Calculated properties

Task: estimate the DFT-PBEsol result for PtLuP (P-6m2).
Answer: volume per atom 17.8 Å³/atom

Q: What does HISS give for the (110) surface of LiTl (Pm-3m) (21.7 Å film) (remark: doubtful)?
A: The N(E) within ~0.2 eV of EF is 0.274 states/eV per atom.